- Ag1 Cl6 I1 V1 (P1): r2SCAN+rVV10 effective hole mass 11° away from the [1−1−1] direction 1.9 mₑ, effective hole mass 13° away from the [101] direction 6.4 mₑ, hole effective mass m_h* at 18° from the b* axis 18 mₑ
- Ac1 Ge1 Mn1 O5 (C2/c): r2SCAN+U effective hole mass 16° away from the [10−1] direction 2.5 mₑ, effective mass of holes in the b direction 6.1 mₑ, effective hole mass 16° away from the [101] direction 6.5 mₑ
- C8H7N3O3S (P-1): r2SCAN+rVV10 effective mass of holes in the b direction 15 mₑ
- LiAgBr2 (P-4m2): r2SCAN+rVV10 ab-plane hole mass 1.8 mₑ, m_h* (∥ c) 2.5 mₑ